Calculated properties

beta-PbO2, (110) facet, 14.1-Å-thick slab; mTASK; valence band maximum below the vacuum level 7.52 eV
monoclinic Hf2STe3 (No. 12), atomically thin sheet, 2-layer-thick film; HSE12; valence band maximum below the vacuum level 5.03 eV
monoclinic InGaS2 (indium gallium sulfide) (No. 8), atomically thin sheet, 3-layer-thick film; r2SCAN+rVV10 (remark: doubtful); valence band maximum below the vacuum level 5.60 eV
trigonal PtSSe (No. 164), atomically thin sheet, thickness 1 layer; optB88-vdW (remark: doubtful); valence band maximum below the vacuum level 5.64 eV
HfTiSnS6 (hafnium titanium tin sulfide), neutral Ti antisite on the Hf site (Ti_Hf) in a sheet, supercell of 36 atoms; PBEsol (remark: doubtful); valence band maximum below the vacuum level 6.38 eV
LiCl (F-43m), (110) surface, 3.8 Å film; PBEsol; valence band maximum below the vacuum level 7.81 eV
Pb2CdSSe2 (I4mm), (110) surface, 11.9 Å film; r2SCAN; valence band maximum below the vacuum level 4.63 eV
tetragonal TlS (I4/mcm), (101) surface, 7.7 Å film; HSE06@PBE; valence band maximum below the vacuum level 5.52 eV
monoclinic Hg4TeSO8 (No. 3), atomically thin sheet, thickness 1 layer; r2SCAN+D3(BJ); valence band maximum below the vacuum level 7.26 eV
SrTa2O6 (strontium tantalum oxide), (010) slab, film thickness ~8 Å, plane indexed on the ordered lattice; HSE06; valence band maximum below the vacuum level 7.48 eV
monoclinic Ag2GeS3 (No. 9), (010) facet, 18.1-Å-thick slab; rev-vdW-DF2; valence band maximum below the vacuum level 5.71 eV
tetragonal K2NaSbO4 (No. 82), (100) facet, 6.1-Å-thick slab; PBEsol; valence band maximum below the vacuum level 5.83 eV
SiSbSe3, atomically thin sheet; HISS+SOC; valence band maximum below the vacuum level 5.99 eV
tetragonal LiO2Cl (No. 138), atomically thin sheet, 2-layer-thick film; PBEsol+D3(BJ); valence band maximum below the vacuum level 4.12 eV
orthorhombic In2Ga3AsSb4 (No. 44), (100) facet, 6.6-Å-thick slab; HSE03; valence band maximum below the vacuum level 4.78 eV
trigonal ThCu2P2 (thorium copper phosphide) (No. 164), (11-20) facet, 4.0-Å-thick slab; PBEsol; valence band maximum below the vacuum level 3.43 eV
RbPbTlBr6 (P312), (11-20) surface, 7.5 Å film; r2SCAN; valence band maximum below the vacuum level 7.01 eV
tetragonal YCuOSe (No. 129), (100) facet, 5.8-Å-thick slab; r2SCAN; valence band maximum below the vacuum level 3.37 eV
rhombohedral Na2ZrTeO6 (No. 148), (11-20) facet, 11.1-Å-thick slab; HSE06; valence band maximum below the vacuum level 7.56 eV
CdHg2Zn2Te5 (R3m), (010) surface, 8.9 Å film; HSE06; valence band maximum below the vacuum level 5.60 eV
BaHOBr (Pnma), (010) surface, 10.8 Å film; HLE17; valence band maximum below the vacuum level 7.09 eV
rhombohedral HfTiNi2Si2 (hafnium titanium nickel silicide) (No. 160), (11-20) facet, 7.9-Å-thick slab; HSE06; valence band maximum below the vacuum level 4.14 eV
orthorhombic InAl2AsSb2 (No. 44), (010) facet, 12.9-Å-thick slab; TASK; valence band maximum below the vacuum level 5.18 eV
orthorhombic MgHg2Se3 (magnesium mercury selenide) (No. 44), (100) facet, 4.3-Å-thick slab; EV93; valence band maximum below the vacuum level 5.32 eV